DFT results

Crystal, Symmetry, Case, Theory, Remark, Ω_rel at q = 0 [Å^3]
4H-SiC, P63mc, "interstitial Ni, in the lowest form on its migration path", r2SCAN, not checked against measurements, 8.6